- orthorhombic antipolar HfO2 (space group No. 61, Pbca) containing scandium on 18.8% of its cation sites and charge-balancing oxygen vacancies on 4.69% of its O sites, stress-free, one quasi-random Hf26Sc6O61 cell: HSE06 on r²SCAN+rVV10 geometries (remark: not checked against measurements) calculated band gap (counting any defect levels) 5.4 eV
- monoclinic (P21/c) ZrO2 with Mg on 3.12% of the cation sites and compensating vacancies on 1.56% of the O sites, clamped to the polar phase's (001) plane at -3% biaxial strain, in its own lowest orientation, one quasi-random Zr31MgO63 cell: DFT-r2SCAN (remark: not checked against measurements) calculated band gap (counting any defect levels) 4.1 eV
- Gd/F co-substituted polar orthorhombic Hf0.5Zr0.5O2, Gd at 6.25% of the cation sublattice and F at 3.12% of the anion sublattice, stress-free, one quasi-random Hf15Zr15Gd2O62F2 cell: DFT-HSE06 (remark: not checked against measurements; 4f levels left out) calculated band gap (counting any defect levels) 5.7 eV
- TiO2 (anatase, 16 f.u.) with 1 of the Ti sites occupied by Mg and 1 of the O sites vacant, lowest arrangement found, stress-free, space group Pm: DFT-PBEsol (remark: not checked against measurements) calculated band gap 2.3 eV
- Ca-substituted perovskite SrTiO3 (4 Ca on Sr sites per 8 formula units), one quasi-random cell, (110) film clamped to the lattice of SrRuO3, space group P1: DD-PBE0 on r²SCAN+rVV10 geometries (remark: not checked against measurements; functionals give different space groups; for one orientation of the dopants) calculated band gap 3.6 eV
- orthorhombic antipolar HfO2 (space group No. 61, Pbca) containing barium on 3.12% of its cation sites and charge-balancing oxygen vacancies on 1.56% of its O sites, clamped to the polar phase's (111) plane at -3% biaxial strain, in its own lowest orientation, one quasi-random Hf31BaO63 cell: HSE06 on r²SCAN+rVV10 geometries (remark: not checked against measurements) calculated band gap (counting any defect levels) 5.8 eV
- wurtzite GaN alloyed with Y at 33.3% of the cation sites, (0001) film at -2% biaxial strain, one quasi-random Ga32Y16N48 cell, lowest unconstrained path found for polarization reversal in 48 formula units: HSE06 on r²SCAN+rVV10 geometries calculated band gap (at the transition state) 3.1 eV
- wurtzite GaN alloyed with Lu at 4.17% of the cation sites, stress-free, one quasi-random Ga46Lu2N48 cell: DFT (LDA) (remark: the same calculation in HSE06 missed its lab check) calculated band gap (counting any defect levels) 2.2 eV
- tetragonal (P42/nmc) Hf0.5Zr0.5O2 with Ca on 6.25% of the cation sites and compensating vacancies on 3.12% of the O sites, stress-free, one quasi-random Hf15Zr15Ca2O62 cell: r²SCAN+rVV10 (remark: not checked against measurements; the tetragonal cell is distorted, and is tetragonal only on average) calculated band gap (counting any defect levels) 4.5 eV
- Ba-substituted perovskite SrTiO3 (4 Ba on Sr sites per 8 formula units), one quasi-random cell, (001) film at -3% biaxial strain, space group P42mc: HSE06 on r²SCAN+rVV10 geometries (remark: not checked against measurements; for one orientation of the dopants) calculated band gap 3.5 eV
- orthorhombic antipolar ZrO2 (space group No. 61, Pbca) containing gadolinium on 6.25% of its cation sites and charge-balancing oxygen vacancies on 1.56% of its O sites, clamped to the polar phase's (001) plane at +1% biaxial strain, in its own lowest orientation, one quasi-random Zr30Gd2O63 cell: DFT-r2SCAN (remark: not checked against measurements; 4f levels left out) calculated band gap (counting any defect levels) 3.9 eV
- GaN, layered hexagonal, buckling suppressed by constraint, cation-site dopants Mg (16.7%) and Nb (8.33%), stress-free, one quasi-random Ga36Mg8Nb4N48 cell: DFT-PBEsol (remark: the same calculation in HSE06 missed its lab check) calculated band gap (counting any defect levels) 0.9 eV
- Cd-doped m-ZrO2 (P21/c), 3.12 cat% Cd, with 1.56% compensating O vacancies, stress-free, one quasi-random Zr31CdO63 cell: DFT-HSE06 (remark: not checked against measurements) calculated band gap (counting any defect levels) 5.2 eV
- yttrium-doped zinc blende Al0.83Sc0.17N, 8.33 at.% on the cation sublattice, stress-free, one quasi-random Al36Sc8Y4N48 cell: r²SCAN+rVV10 (remark: the same calculation in HSE06 missed its lab check) calculated band gap (counting any defect levels) 3.3 eV
- polar orthorhombic (Pca21) Hf0.5Zr0.5O2, (001) film at +3% biaxial strain, one quasi-random Hf16Zr16O64 cell, lowest unconstrained path found for polarization reversal in 32 formula units: HSE06 on r²SCAN+rVV10 geometries calculated band gap (at the transition state) 5.8 eV
- Ge-doped anatase TiO2 (1 Ge replacing Ti per 8 f.u.), stress-free, space group P-42m: DFT-PBEsol (remark: not checked against measurements) calculated band gap 2.1 eV
- perovskite-phase CaZrO3, (001) film at -2% biaxial strain, space group P21/m: HSE06 on r²SCAN+rVV10 geometries (remark: not checked against measurements) calculated band gap 5.7 eV
- antipolar orthorhombic (Pbca) ZrO2 with Al on 3.12% of the cation sites and F on 1.56% of the anion sites, stress-free, one quasi-random Zr31AlO63F cell: DFT-r2SCAN (remark: not checked against measurements) calculated band gap (counting any defect levels) 4.3 eV
- t-phase (P42/nmc) Hf0.5Zr0.5O2 with an uncompensated O-vacancy concentration of 4.69% of O sites, stress-free, one quasi-random Hf16Zr16O61 cell: DFT-PBEsol (remark: not checked against measurements) calculated band gap (counting any defect levels) 0.9 eV
- stack of MoSe2, WSe2 and WSe2 (bottom to top) in AbA BcB AbA stacking, sites lettered from the bottom, anions in capitals, strained to a common lattice: optB86b-vdW (remark: not checked against measurements) calculated band gap 1.1 eV
- polar o-Hf0.5Zr0.5O2 with 12.5% of the cations replaced by Ga and 3.12% of the O sites left vacant as compensation, (001) film at +2% biaxial strain, one quasi-random Hf14Zr14Ga4O62 cell: HSE06 on r²SCAN+rVV10 geometries (remark: not checked against measurements; the polar phase is strongly distorted) calculated band gap (counting any defect levels) 5.4 eV
- polar o-HfO2 with 6.25% of the cations replaced by Sc and 1.56% of the O sites left vacant as compensation, (001) film at +3% biaxial strain, one quasi-random Hf30Sc2O63 cell: DFT-PBEsol (remark: not checked against measurements) calculated band gap (counting any defect levels) 3.6 eV
- non-polar orthorhombic Hf0.5Zr0.5O2 (space group Pbcn) doped with 3.12 cat.% Te, stress-free, one quasi-random Zr16Hf15TeO64 cell: DFT-r2SCAN (remark: not checked against measurements) calculated band gap (counting any defect levels) 3.6 eV
- wurtzite AlN alloyed with Gd at 33.3% of the cation sites, (0001) film at -2% biaxial strain, one quasi-random Al32Gd16N48 cell: DFT (LDA) (remark: the same calculation in HSE06 missed its lab check; 4f levels left out) calculated band gap (counting any defect levels) 2.6 eV
- wurtzite GaN alloyed with Lu at 8.33% of the cation sites, (0001) film at +1% biaxial strain, one quasi-random Ga44Lu4N48 cell: r²SCAN+rVV10 (remark: the same calculation in HSE06 missed its lab check) calculated band gap (counting any defect levels) 2.2 eV
- Y-doped, O-deficient anatase TiO2 (4 Y_Ti + 2 V_O in 8 f.u.), lowest arrangement found, stress-free, space group C2/c: DD-PBE0 on r²SCAN+rVV10 geometries (remark: not checked against measurements; the anatase cell is probably only metastable; the anatase cell is partly reconstructed) calculated band gap 6.4 eV
- Mg-doped wurtzite Al0.75Sc0.25N with 6.25% cation substitution and compensating N vacancies on 2.08% of N sites, stress-free, one quasi-random Al33Sc12Mg3N47 cell: DFT-HSE06 (remark: this method missed its lab check) calculated band gap (counting any defect levels) 2.5 eV
- polar o-Hf0.5Zr0.5O2 with 3.12% of the cations replaced by Pb and 1.56% of the O sites left vacant as compensation, stress-free, one quasi-random Zr16Hf15PbO63 cell, uniform polarization reversal with oxygen crossing the cation planes, through Pbcm: HSE06 on r²SCAN+rVV10 geometries calculated band gap (at the transition state) 4.3 eV
- Hf0.5Zr0.5O2 in the tetragonal P42/nmc structure with Zn replacing 3.12% of the cations, charge-balanced by vacancies on 1.56% of the O sites, clamped to the polar phase's (001) plane at +2% biaxial strain, in its own lowest orientation, one quasi-random Zr16Hf15ZnO63 cell: HSE06 on r²SCAN+rVV10 geometries (remark: not checked against measurements; the tetragonal cell is distorted, and is tetragonal only on average) calculated band gap (counting any defect levels) 5.5 eV
- gallium-doped zinc blende Al0.75Sc0.25N, 33.3 at.% on the cation sublattice, stress-free, one quasi-random Al20Ga16Sc12N48 cell: DFT (LDA) (remark: the same calculation in HSE06 missed its lab check) calculated band gap (counting any defect levels) 3.0 eV
- wurtzite GaN with As on 8.33% of the anion sites, stress-free, Ga48N44As4 cell: HSE06 on r²SCAN+rVV10 geometries (remark: this method missed its lab check) calculated band gap (counting any defect levels) 2.5 eV
- polar o-Hf0.5Zr0.5O2 with 3.12% of the cations replaced by Mg and 1.56% of the O sites left vacant as compensation, (001) film at +1% biaxial strain, one quasi-random Zr16Hf15MgO63 cell: HSE06 on r²SCAN+rVV10 geometries (remark: not checked against measurements) calculated band gap (counting any defect levels) 5.2 eV